Computed values

## Al2BAs3 (I-4m2), -1.5% biaxial strain in the (110) plane, other dimensions held
HSE06 results
calculated E_g: 1.38 eV